Compound  Symmetry  System  Method  Result  measured
L21 FeRu<sub>2</sub>Si  -  -  DFT (r2SCAN)  largest atomic magnetic moment 3.21 μ_B; volume magnetization μ<sub>0M</sub> 0.94 T; magnitude of the spin polarization at the Fermi level 80 %; energy of the lowest non-ferromagnetic order relative to the ferromagnetic state 105 meV per magnetic atom  ordered moment 3.7 μB (Heusler, L21/B2, for Fe, 4.2 K)
Sr15In16GeO40  P1  -  r2SCANh  cell volume per atom 15.6 Å^3/atom  -
CsSnS3  P-1  -  DFT (r2SCAN)  crystallographic density D<sub>x</sub> 3.56 g/cm³; decomposition energy ΔE<sub>d</sub> (compound minus competing phases) -12 meV atom⁻¹; cohesion energy 3.40 eV atom⁻¹  density 3.78 g/cm³ (triclinic, single crystal, calculated from X-ray cell)
Be<sub>2</sub>MgSe<sub>3</sub>  Cc  (33-1) surface plane  DD-RSH-CAM, as a correction to r2SCAN  electron affinity (EA) from the DD-RSH-CAM hybrid functional 2.78 eV; DD-RSH-CAM ionization potential of the most stable surface 6.89 eV  -